First-principles data

- In5PSb4 (R3m): DFT (r2SCAN) mean atomic volume 33.3 Å^3/atom